rhombohedral Sr$_2$AsI (R$\bar{3}$m, #166) ([1$\bar{1}$00] axis strained uniaxially by -1.5%) was studied in r²SCAN (remark: without LO-TO splitting), where its top zone-centre optical mode equals 158 1/cm.

Within GGA-PBEsol, Pt7Ni2 (P-31m) (at 7.5 GPa) (remark: without LO-TO splitting) is found to have a top zone-centre optical mode of 230 1/cm.

Within rVV10, trigonal ordered WS$_{1.25}$Se$_{0.75}$ (P3m1, #156) (at 0.5 gigapascals) (remark: without LO-TO splitting) is found to have a top zone-centre optical mode of 411 1/cm.

tetragonal Sr$_4$AsBiO (I4mm, #107) was studied in r²SCAN (remark: without LO-TO splitting), where its top zone-centre optical mode equals 309 1/cm.

Within PET-OMat-S (machine-learned potential), orthorhombic Hf$_2$Ni$_2$Sn (Cmmm, #65) (remark: without LO-TO splitting) is found to have a top zone-centre optical mode of 245 1/cm.

Within N12, tetragonal HgPbS$_2$ (P$\bar{4}$m2, #115) (at 0.5 gigapascals) (remark: without LO-TO splitting) is found to have a top zone-centre optical mode of 257 1/cm.

orthorhombic In$_4$AlPAs$_4$ (Imm2, #44) (at 3 gigapascals) was studied in HSE (remark: without LO-TO splitting), where its top zone-centre optical mode equals 371 1/cm.

Within GGA-PBEsol, tetragonal Mn$_3$Pt$_2$ (P4/mmm, #123) ([100] axis strained uniaxially by +1%) (remark: not the ground state; doubtful; without LO-TO splitting) is found to have a top zone-centre optical mode of 263 1/cm.